First-principles data

With GGA-PBEsol, we obtain for TiHfN$_2$O (#8) a shortest distance from Ti to its first shell of neighbours of 1.912 Å and a longest distance from Ti to its first shell of neighbours of 2.301 Å.